Simulation summary

r²SCAN run on WFeB (No. 62), Si in dilute solid solution (remark: it replaces B) finished: ΔH_sol at saturation = 1.19 eV, solute misfit volume = 7.1 Å³ per solute atom
r²SCAN run on WC-type zirconium monotelluride, Si in dilute solid solution (remark: it replaces Te) finished: ΔH_sol at saturation = 0.98 eV, solute misfit volume = -6.9 Å³ per solute atom